Crystal & System & Method & Remark & Change in transition-state energy from the clean surface, with both energies relative to the gas [eV] \\
\hline
SiH4* → SiH3* + H* on Cp-precovered Mo(110) (2.3 Cp/nm²) & lateral cell area: 1.75 nm² & rev-vdW-DF2 & this method missed its lab check on clean surfaces' barriers; the clean surface's value is doubtful; the clean surface's cell may differ in width & -0.04 \\
surface reaction (CH3)2NNH2_ads → N(CH3)2_ads + NH2_ads on Ir(111) with a Cl precoverage of 7.8 × 10¹⁴ atoms/cm² & lateral cell area: 1.03 nm² & RPBE//rev-vdW-DF2 & the barrier may be too high, as the path starts above the reactants' lowest state; the saddle has no imaginary mode on a rigid slab; the layer rearranges into a higher form than its reference, and a lower one may exist; the search may have missed a lower arrangement of the layer & 2.50 \\
the reaction HCOOH* → HCOO* + H* on Ru(10-15) precovered with 2.4 Me-amd per nm² & 1.69 nm² cell, Me-amd: N,N'-dimethylacetamidinate & r2SCAN+rVV10//rev-vdW-DF2 & the same calculation in rev-vdW-DF2 missed its lab check on clean surfaces' barriers; the clean surface's cell may differ in width & 0.30 \\
reaction Rh(MeCp)(chd)* + O* → Rh(MeCp)* + cyclo[CH(O)CHCH2CH2CHCH]* on Rh(211) precovered with 7.9 O per nm² & 1.78 nm² cell, chd: 1,3-cyclohexadiene & r2SCAN+rVV10//rev-vdW-DF2 & the same calculation in rev-vdW-DF2 missed its lab check on clean surfaces' barriers; the energy of spin polarization is rev-vdW-DF2's; the layer rearranges into a higher form than its reference, and a lower one may exist; the barrier may be too low, as DFT didn't follow the whole path; an earlier saddle may be higher; the slab's lower magnetic state isn't used; it binds differently on the clean surface; the clean surface's cell may differ in width & 2.45 \\